[r2SCAN] LiPd3H4 [Pm-3m]: formation energy per atom = -0.22 eV/atom
[r2SCAN] TlBi [Pm3̄m, no. 221]: mass density = 11.13 g/cc, decomposition energy (negative if stable) = 145 meV atom⁻¹, atomization energy per atom = 2.06 eV/atom, density of states at the Fermi level = 0.58 per eV per atom
[r2SCAN] Pt₇I₈Br₆ [P1, no. 1]: formation energy per atom = -0.25 eV/atom
[r²SCANh] CdGa₄ON₄ [R3m, no. 160]: formation energy per atom = -0.76 eV/atom
[r2SCAN] Ta7Rh6B8 [P6/m]: mean atomic volume = 11.7 A^3/atom
[r2SCAN] TiGe₇O₁₆ [P2/m, no. 10]: net magnetization = 0.00 μB per atom
[PBEsol] YTa₂NbO₆ [Cmcm, no. 63]: K0 = 176 GPa
[HSE06] Mg₂HgAs₂ [I4₁/acd, no. 142]: calculated direct gap Eg^dir = 0.82 eV